First-principles data

NdFeGe2 (P21/m), (111) surface, no spin; DFT (LDA); workfunction: 4.25 eV
Ce₅Nb₂O₁₂ (C2/m), (11-2)-oriented surface; DFT-r2SCAN; workfunction: 3.10 eV
HfMnSi (Pnma), (013)-oriented surface; DFT-r2SCAN; workfunction: 4.09 eV
Zr₄N₃ (C2/m), (001)-oriented surface; DFT-r2SCAN; workfunction: 3.37 eV
Zr₂CuSi₄ (Cmcm), (021)-oriented surface; DFT-r2SCAN; workfunction: 4.59 eV
Ti₄TaN₄ (I4/m), (001)-oriented surface; DFT-r2SCAN; workfunction: 2.93 eV
Mn₂Al (I4/mmm), (107)-oriented surface; DFT-r2SCAN; workfunction: 4.08 eV
Ti₃ZnB₄ (Pmmm), (001)-oriented surface; DFT-r2SCAN; workfunction: 4.20 eV